We ran r2SCAN+rVV10 shifted to the HSE06 gap on Ba2Ca2P2S (space group I4/mmm) and found that its computed absorption threshold measured from the band-gap energy is 0.08 eV, its E_onset (direct absorption, α = 10/μm) is 2.27 eV, its α_dir(589 nm) is 6.0 per μm and its ideal solar cell efficiency for a 0.5 μm thick absorber with direct absorption only is 29.8 %.
We ran HSE06 on CsCuCo2Cl8 (space group R-3) and found that its computed minimum vertical gap between the valence and conduction bands is 1.10 eV.
We ran r2SCAN shifted to the HSE06 gap on Sr2Ag2ZrS5 (space group C2/m) and found that its refractive index for 589 nm light polarised parallel to the a-axis is 2.70, its refractive index n_b at 589 nm is 2.86 and its RI (λ = 589 nm, ⊥ ab plane) is 3.11.
We ran r2SCAN shifted to the HSE06 gap on BaSrAl4O8 (space group Imm2) and found that its refractive index for 589 nm light polarised parallel to the a-axis is 1.68, its refractive index n_b at 589 nm is 1.69 and its n_c(589 nm) is 1.67.
We ran r2SCAN+rVV10 on NaTlCdCl4 (space group P21/m) and found that its average Na Bader charge is 0.89 e, its average Tl Bader charge is 0.78 e, its average Cd Bader charge is 1.13 e and its average Cl Bader charge is -0.70 e.
When Hf2Ni2Ga (space group P4/mbm) is calculated with r2SCAN, the ħω_p is 3.90 eV, the RMS Fermi velocity is 4.15 ×10⁵ m/s, the electrical resistivity times electron MFP is 14.6 ×10⁻¹⁶ Ω m², the plasma frequency along the direction where it is lowest is 2.50 eV, the max. plasma freq. is 5.74 eV and the ρ_0λ along the best axis is 7.32 ×10⁻¹⁶ Ω m².
We ran r2SCAN on Y2MgRu3 (space group P63/mmc) and found that its slope of ln(magnetic moment) vs. ln(volume) is 1.90 and its bulk modulus under hydrostatic loading is 122 GPa.
When K2Na2Nd4Nb2O13 (space group C2/c) is calculated with r2SCAN, the electric field gradient V_zz at K is 1.11 ×10²¹ V/m², the EFG asymmetry parameter η at the K site is 0.75, the absolute value of eQV_zz/h at the potassium nucleus is 1.62 MHz, the frequency of the uppermost K NQR line is 0.882 MHz, the electric field gradient V_zz at Na is 0.64 ×10²¹ V/m² and the EFG asymmetry parameter η at the Na site is 0.09.
We ran r2SCAN on NaRh2SiP (space group I4mm) and found that its Rh–P nearest-neighbor distance is 2.34 Å, its Rh–Si nearest-neighbor distance is 2.37 Å and its Na–P nearest-neighbor distance is 3.07 Å.
Measurements on Zr3AlC2 (P63/mmc) find a density of 5.77 g/cm³ (theoretical density from lattice parameters). We ran r2SCAN on Zr3AlC2 MAX phase and found that its modulus of rigidity (G) is 113 GPa, its tensile modulus is 272 GPa, its Poisson's ratio is 0.20, its volumetric mass density is 5.61 g cm⁻³, its bulk modulus under hydrostatic loading is 150 GPa and its universal anisotropy index A^U is 0.05.
When Zn2Fe2OTe3 (space group P-4m2) is calculated with r2SCAN shifted to the HSE06 gap, the computed absorption threshold measured from the band-gap energy is 0.24 eV, the E_onset (direct absorption, α = 10/μm) is 2.18 eV, the α_dir(589 nm) is 8.4 per μm and the ideal solar cell efficiency for a 0.5 μm thick absorber with direct absorption only is 24.4 %.
We ran r2SCAN on Y3Ga3Si (space group Imm2) and found that its electric field gradient V_zz at Si is -1.73 ×10²¹ V/m² and its EFG asymmetry parameter η at the Si site is 0.48.
We ran r2SCAN on MnZn6 (space group R-3m) and found that its ħω_p is 5.18 eV, its RMS Fermi velocity is 7.60 ×10⁵ m/s, its electrical resistivity times electron MFP is 14.9 ×10⁻¹⁶ Ω m², its plasma frequency along the direction where it is lowest is 3.40 eV, its max. plasma freq. is 5.87 eV and its ρ_0λ along the best axis is 11.8 ×10⁻¹⁶ Ω m².
When LaCuHf2N4 (space group Cmcm) is calculated with r2SCAN, the C44 is 124 GPa, the C55 is 94.7 GPa and the C66 is 97.2 GPa.
We ran r2SCAN+rVV10 on CaI2·2H2O (space group C2/m) and found that its average atomic basin volume of calcium from Bader analysis is 13.6 Å^3, its average atomic basin volume of oxygen from Bader analysis is 21.7 Å^3, its average atomic basin volume of hydrogen from Bader analysis is 2.6 Å^3 and its average atomic basin volume of iodine from Bader analysis is 54.5 Å^3.
We ran r2SCAN+rVV10 on KTl2NpCl8 (space group P2/m) and found that its formation energy from the elements is -1.70 eV atom⁻¹.
We ran r2SCAN on La2Pt4InGe3 (space group P-4m2) and found that its unscreened Drude plasma energy is 4.30 eV, its minimum unscreened plasma energy over polarizations is 2.81 eV, its lowest plasmon frequency is 13.65 eV, its localized surface plasmon resonance quality factor −ε_1/ε_2 at 633 nm is 0.11, its opaque-surface solar absorptance α_sol is 43 % and its visible light transmittance of a 10 nm film is 34 %.
When SrIrAl2 (space group Cmcm) is calculated with r2SCAN, the R(450 nm) is 41 %, the R(550 nm) is 45 %, the R(633 nm) is 60 % and the R(650 nm) is 62 %.
When K3CdO (space group Cm) is calculated with r2SCAN+rVV10, the Cd–O nearest-neighbor distance is 2.20 Å, the K–O nearest-neighbor distance is 2.51 Å and the distance between nearest cadmium atoms is 3.03 Å.
When C12H7FO3 (space group P-1) is calculated with r2SCAN+rVV10, the conduction-band effective mass is 5.20 m₀.
We ran HSE06 on La6MoO12 (space group R-3) and found that its computed band gap E_g is 3.72 eV.
When Na2ReF7 (space group C2/c) is calculated with r2SCAN, the number of electrons in occupied 5d states per Re atom is 4.0, the band center ε_5d − E_VBM of occupied Re states is -4.91 eV, the number of electrons in occupied 2p states per F atom is 5.6 and the band center ε_2p − E_VBM of occupied F states is -4.78 eV.
When CoCu14Al (space group Amm2) is calculated with r2SCAN, the density of states at the Fermi level is 0.32 per eV per atom.
When La3Ni2Ga4 (space group C2/m) is calculated with r2SCAN, the real part ε_1 of the complex permittivity for 633 nm light is -1.8 and the imaginary part of the dielectric function at 633 nm is 19.
We ran r2SCAN on HfZrCS (space group P63mc) (remark: metallic, and in good metals electrons carry most of the heat) and found that its carrier thermal conductivity at 300 K according to the Wiedemann–Franz law is 49 W/mK, its B/G is 1.41, its longitudinal sound velocity is 6.35 km/s, its shear sound velocity is 3.84 km/s, its v_m is 4.24 km/s, its T_D is 510 K and its lower limit of lattice thermal conductivity is 1.3 W/mK.
We ran r2SCAN on W2CoRh5 (space group Amm2) and found that its average W Bader charge is 1.06 e, its average Co Bader charge is 0.13 e and its average Rh Bader charge is -0.45 e.
When InV9S12 (space group R-3) is calculated with HSE06, the computed band gap E_g is 1.02 eV.
We ran r2SCAN on MgTi2Pt2CuZn2 (space group P-4m2) and found that its imaginary part of the dielectric constant due to interband transitions at 3 eV is 11 and its imaginary part of the dielectric constant due to interband transitions at 5 eV is 12.
When CaCeH5 (space group I41md) is calculated with r2SCAN, the formation energy from the elements is -0.64 eV atom⁻¹.
When Ca2Pd3Au9 (space group C222) is calculated with r2SCAN, the Pd–Au nearest-neighbor distance is 2.71 Å, the distance between nearest palladium atoms is 2.71 Å, the distance between nearest gold atoms is 2.78 Å and the Ca–Au nearest-neighbor distance is 2.94 Å.
We ran r2SCAN on CaIr2GaP (space group P4/nmm) and found that its density of states at the Fermi level is 0.39 per eV per atom.
When Co(AsF3)2(AsF6)2 (space group P21/c) is calculated with r2SCAN+U+rVV10, the net magnetic moment μ is 0.13 μB/atom.